WC run on CsCl-type NiHf (remark: doubtful: it includes the strain energy of another functional's geometry) finished: ΔE relative to P31m = 0.750 meV atom⁻¹